Q: What does DFT (r2SCAN) give for calcite-type iron(II) carbonate (same cell size and shape as MnCO3)?
A: The net magnetic moment μ is 0.00 μB per atom.

Task: estimate the DFT-PBE result for SnCSi in Cm, No. 8.
Answer: N(E) within ~0.2 eV of EF 0.201 states/eV per atom

Q: What does DFT-PBEsol give for a free-standing 2D crystal of Cd2SSe (remark: doubtful: the gap is so narrow that the bands may be inverted)?
A: The harmonic mean of the directional hole effective masses is 0.254 m_e.

Task: estimate the revPBE result for InAlSb2 in P-4m2.
Answer: calculated E_gap 0.68 eV